DFT results

monolayer GeSe in the SnS structure, initially polar structure relaxed at -2% zigzag strain and fixed armchair cell length by PBEsol (remark: not checked against measurements) -> lattice constant along the armchair (AC) axis 4.071 Å, lattice constant along the zigzag direction 3.864 Å, thickness between the outermost atomic planes 2.66 Å, off-center displacement of the metal ions along the armchair axis 0.233 Å, in-plane 2D polarization 294 pC/m, effective charge from the dipole moment per metal atom divided by its polar displacement 6.2 e